compound; case; method; remark; result
isolated slab with 8 metal-atom layers built from bulk P21/c Hf0.5Zr0.5O2 in the (110) orientation; interleaved Hf and Zr planes, top and bottom surfaces each with 3 NH3 adsorbed per 38 Å² cell; one-shot HSE06 on r2SCAN+rVV10 orbitals and geometries; not checked against measurements; "surface energy (mean of both faces, relative to the crystal and free NH3 at 0 K) 0.3 J/m²; energy relative to the bulk monoclinic (P21/c) phase and free NH3 at 0 K 102.1 meV per cation; energy of the crystal that it was cut from relative to the bulk monoclinic (P21/c) phase 0.1 meV per cation; energy change from the bare film (per NH3 taken up, negative if favorable) -0.875 eV"
freestanding HfO2 membrane with (010) faces and 5 cation layers, derived from the antipolar orthorhombic Pbca polymorph; Miller indices referred to a 10.0 × 5.2 × 5.0 Å cell, clean surface; r2SCAN+rVV10; "not checked against measurements; it may have no barrier to the lower form; only metastable"; "surface energy (mean of both faces) 2.2 J/m²; energy relative to the bulk monoclinic (P21/c) phase 724.6 meV per cation; energy above the lowest structure found for this film 59 meV per cation; magnitude of the difference between its faces' vacuum levels 0.00 eV"
moly disilicide; (3 3 -2) face, C11b structure, unreconstructed, vicinal to (110), lowest-energy step termination in PBEsol at midway chemical potentials, least-coordinated atom Si with 5 neighbours, 1 extra Si atom per period beyond the crystal and terraces; DFT (PBEsol); not checked against measurements; surface energy (chemical potentials midway between the pure elements' limits) 2.4 J/m²